Calculated properties

uncovered (0001) face of ruthenium, O atom (bonded to C and Hf) of intact adsorbed Hf(OEt)4, coverage 0.63 per nm²; RPBE ΔSCF on r2SCAN+rVV10 geometries (remark: not checked against measurements); core-level O 1s binding-energy shift (relative to O bonded to C and Hf in gaseous Hf(OEt)4, a mean over 4 such atoms, after adding the adsorbate-free surface's work function) -0.51 eV